First-principles data

ZrAs2O6F2 [P-3m1, trigonal] (at p = 6 GPa) was studied in HSE06+D3 (remark: without LO-TO splitting), where its highest-frequency Γ mode without LO–TO splitting equals 1066 cm^-1.
InBiSb2S6 [Cm, monoclinic] was studied in r²SCAN+D3(BJ) (remark: without LO-TO splitting), where its highest-frequency Γ mode without LO–TO splitting equals 302 cm^-1.